DFT results

Crystal	Case	Functional	Remark	Result
bare GaN(10-10)	etch step CCl4(g) → CCl3 (on 2 Ga) + Cl (on 1 Ga), where the CCl3 is held only through its Cl, with no bond from its C to the surface (CCl4 breaking its C-Cl bond), 0.99 nm² cell	r2SCAN+rVV10	a structure isn't fully relaxed; charges from the smooth valence density	Σq_Bader (gas-derived atoms, TS) -0.17 e
fluorinated wurtzite ZnO(10-10) with 11.9 F per nm²	etch step *ZnF2 + HCl(g) → *ZnF2-Cl + H (on 1 O), where Cl is shared with Zn (HCl splitting its H-Cl bond), cell area 1.34 nm²	r2SCAN+rVV10	the surface is metastable, as it has a lower form; charges from the smooth valence density	net Bader charge on the atoms originating from the gas, with the products adsorbed 0.03 e